{"compound": "Mn3N (11-20)", "space_group": "P-6m2, hexagonal", "system": "6.4 Å thin film", "method": "r2SCAN meta-GGA", "remark": "doubtful", "mean distance to the nearest neighbour [Å]": 2.070, "distance between the film's outermost nuclei [Å]": 6.077, "shortest distance between two atoms [Å]": 1.932}
{"compound": "Sn2Ag2Ba3 (001)", "space_group": "C2/m, monoclinic", "system": "7.8 Å thin film", "method": "r2SCAN meta-GGA", "mean distance to the nearest neighbour [Å]": 3.023, "distance between the film's outermost nuclei [Å]": 5.908, "shortest distance between two atoms [Å]": 2.684}
{"compound": "Pb2CsF5 (100)", "space_group": "I4/mmm, tetragonal", "system": "7.1 Å thin film", "method": "HSE06 hybrid DFT", "remark": "doubtful: the cell's symmetry or starting geometry may have kept it from a lower structure", "mean distance to the nearest neighbour [Å]": 2.416, "distance between the film's outermost nuclei [Å]": 4.800, "shortest distance between two atoms [Å]": 2.272}
{"compound": "V4AgGaC2", "space_group": "P-6m2", "system": "(11-20) surface, 4.3 Å film", "method": "r2SCAN meta-GGA", "mean distance to the nearest neighbour [Å]": 2.116, "distance between the film's outermost nuclei [Å]": 2.935, "shortest distance between two atoms [Å]": 1.915}